DFT results

## H/Si(001)-(2×1), H-covered everywhere but the reaction site, reaction Ge2H6(g) → GeH3* + GeH3* (dissociative adsorption; GeH3 goes to the Si atom and GeH3 to the Ge atom) at the two atoms of one dimer (bare Si and bare Ge), 2.36 nm² surface cell
r2SCAN+rVV10 results
Ge-Si distance at the transition state (a bond that the reaction forms): 2.94 Å
Ge-Ge distance at the transition state (a bond that the reaction forms): 2.75 Å
Ge-Ge distance at the transition state (a bond that the reaction breaks): 2.65 Å
lower bound on the transition state's imaginary frequency: 222 cm-1

## otherwise Br-covered Si(001)-2×1, reaction Ge2H6(g) → GeH3* + GeH3* (dissociative adsorption) at the two atoms of one dimer (bare Si and bare Si), 2.36 nm² cell
r2SCAN+rVV10 results
Ge-Si distance at the transition state (a bond that the reaction forms, shorter of two): 2.92 Å
Ge-Si distance at the transition state (a bond that the reaction forms, longer of two): 3.33 Å
Ge-Ge distance at the transition state (a bond that the reaction breaks): 2.57 Å
lower bound on the transition state's imaginary frequency: 40 cm-1